{"compound": "substitutional gallium (Ga_Hf) near the interface in an amorphous HfO2-on-InGaZn4O7 stack, both layers amorphous", "system": "d = 1.0 Å from interface 1 into a-HfO2, local coordination 7 × O", "method": "r2SCAN meta-GGA", "remark": "one site in one model; one charge is only metastable; the glass itself may hold the carrier; the same calculation in HSE06 missed its lab check", "transition level above valence band of amorphous InGaZn4O7 (0/-1) [eV]": -0.04}
{"compound": "substitutional zinc (Zn_Al) near the interface in an amorphous Al2O3-on-InGaZn4O7 stack, both layers amorphous", "system": "d = 0.9 Å from interface 2 into a-Al2O3, local coordination 5 × O", "method": "TASK", "remark": "one site in one model; one charge is only metastable; the glass itself may hold the carrier; involves a charge at which the stack's own anions bond to each other; not converged with the cell's size; the same calculation in HSE06 missed its lab check", "transition level above valence band of amorphous InGaZn4O7 (+1/0) [eV]": -0.36}